Simulation summary

At the HSE06+D3 level, monoclinic C$_3$H$_9$ClPb [P2$_1$/m] (at 4 gigapascals) shows a conduction-band effective mass of 0.72 m_0.
According to PBEsol+DMFT, hexagonal Ti$_3$YN$_4$ [P6$_3$/mmc] has a largest screened d-shell local moment in the paramagnetic phase of 0.100 Bohr magnetons, a maximum short-time (τ = 0) d-shell moment of 1.413 Bohr magnetons and a ratio of the quasiparticle effective mass to the band mass of 1.151.
According to DFT (PBEsol), tetragonal WHg$_3$N$_4$ [I-42m] (+1% strain applied along the [001] axis) has a V/N of 15.8 A^3/atom.
According to r2SCAN+rVV10, monoclinic BiSr$_2$AsO$_2$Te$_3$ [Cm] has a direction-averaged hole mass m$_h$ (harmonic mean) of 0.246 m_0.
According to EAM (force field), monoclinic Al$_5$Ag$_3$ [Cm] ((001)-plane biaxial strain: -1%) has an E$_{strain}$ of 1.522 meV/atom and an average in-plane normal stress (+ tensile, − compressive) of -1.502 GPa.
According to SCAN+rVV10, PdAuAg2Si6 [P2] has a near-Fermi-level density of states (DOS, window half-width ≈ 0.2 eV) of 0.315 states/eV per atom.
According to r2SCAN+D3(BJ), trigonal PtTiSnSe$_6$ [P-31c] has a crystallographic density D$_x$ of 6.463 g/cm^3, an average nearest-neighbour interatomic distance of 2.549 angstrom, a unit cell dimension a of 6.395 angstrom and a c lattice constant of 12.12 angstrom.
According to DFT (PBEsol), tetragonal Pd$_5$Zr$_3$ [P4/mmm] (+2.25% axial strain along [110] at fixed cross-section) has a near-Fermi-level density of states (DOS, window half-width ≈ 0.2 eV) of 0.543 states/eV per atom, an E$_{strain}$ of 7.089 meV/atom and a uniaxial stress (tension positive) of 5.782 GPa.
According to DFT (PBEsol), body-centered cubic lead (+1% axial strain along [001] at fixed cross-section) has a near-Fermi-level density of states (DOS, window half-width ≈ 0.2 eV) of 0.576 states/eV per atom, a ⟨v$_F$⟩ of 13.40 10⁵ m/s, an E$_{strain}$ of 0.096 meV/atom and a uniaxial stress (tension positive) of 0.219 GPa.
According to DFT-LDA, monoclinic ZnMgPb$_2$S$_4$ [Pm] has a calculated energy gap of 1.58 eV.
At the OFR2 level, hexagonal WTaSi [P-62m] shows a near-Fermi-level density of states (DOS, window half-width ≈ 0.2 eV) of 0.327 states/eV per atom.
According to r2SCAN meta-GGA, La4Zn2Ga [R-3m] has a near-Fermi-level density of states (DOS, window half-width ≈ 0.2 eV) of 1.030 states/eV per atom, a G$_H$ of 14.88 GPa, a Young's modulus (Voigt–Reuss–Hill average) of 39.68 GPa, a C$_{11}$ of 64.74 GPa, a C$_{12}$ of 36.51 GPa and a C$_{13}$ of 18.70 GPa.